First-principles data

1. MnCl (manganese monochloride) [R-3m]: PBE0 mean atomic volume 24 Å³ per atom
2. SrSiH2 [Pnma]: r2SCAN meta-GGA total magnetic moment per atom 0.0 μB per atom